Calculated properties

According to r²SCAN, Ta2MoReS8 in Cm (+2.4% biaxial strain in the (100) plane) (remark: doubtful) has a density of electronic states g(E) within roughly 0.4 eV on either side of the Fermi level of 0.224 states/eV per atom.
At the revPBE level, Sn2GeSiSe8 in Cmm2 shows a density of electronic states g(E) within roughly 0.4 eV on either side of the Fermi level of 0.419 states/eV per atom.